Computed values

Within DFT (r2SCAN), a neutral interstitial C atom (C_i) in NbTa5N6 (Pm) (simulation box of 24 atoms) is found to have a density of states within about 0.4 eV of the Fermi level of 0.147 states/eV per atom.
Within r2SCAN+SOC, Rh2Ru5 (C2/m) is found to have a density of states within about 0.2 eV of the Fermi level of 1.019 states/eV per atom.
Within RPBE+D3, the (010) surface of Na3AlGeSe (Ima2) (6.9 Å film) (remark: doubtful: it includes the strain energy of another functional's geometry) is found to have a surface energy of 0.4 J/m2.
Within MACE-MPA-0+D3(BJ) (machine-learned potential), a nanosheet of Ag4BrClI2 (I4mm) (2-layer-thick film) is found to have a cleavage energy of 0.3 J/m2.
The (001) surface of TiMoN2O2 (C2/m) (12.6 Å film) was studied in DFT (r2SCAN), where its ionization potential equals 6.6 eV.
The (11-20) surface of In3Ga2AsSb4 (R3m) (6.8 Å film) was studied in DFT (PBE), where its surface energy equals 0.4 J/m2.
Within DFT (PBEsol), RuLaBa2O6 (R-3) is found to have a formation energy of -2.5 eV/atom.
A neutral vacancy on the Ti sublattice (VTi) in Ti2CN (R-3m) (simulation box of 28 atoms) was studied in DFT (PBE), where its density of states within about 0.4 eV of the Fermi level equals 0.221 states/eV per atom.
A Bi substitutional on Si (BiSi) (site 1 of 2) in ZrSi5N8 (I-4) (1/10 substitution) was studied in PET-OMat-S (machine-learned potential), where its substitution energy equals 5.3 eV.
The (0001) surface of HfC (P63/mmc) (9.3 Å film) was studied in WC, where its ionization potential equals 4.0 eV.
Sb4Se3SI4 (Pm) was studied in PET-OMat-S+D3(BJ) (machine-learned potential), where its formation energy equals -0.5 eV/atom.
Within PBE+D4, the (100) surface of MgSiO3 (C2/m) (12.6 Å film) is found to have a computed band gap of 4.4 eV. Experimentally, bulk MgSiO3 (enstatite, Pbca) has a band gap of 8.8 eV (300 K, normal-incidence specular reflectance).
Sn substituting for Sc in ScGaO3 (R-3) (1 in 8) was studied in SCAN, where its net spin moment of the cell equals 1 μB and its largest spin moment on one atom equals 0.342 μB.
Within PW91, Ti2ZrN3(10-10) (P-3m1) (5.3 Å thick layer) is found to have a work function of 3.6 eV.
hcp Ni(10-10) (8.6 Å thick layer) was studied in DFT (PBE), where its surface energy equals 1.9 J/m2. Experimentally, Ni (Fm-3m) has a mean surface energy of 2.28 J/m².
Within PET-OMat-S (machine-learned potential), AlGaPSb(11-20) (R3m) (6.2 Å thick layer) is found to have a surface energy of 0.5 J/m2.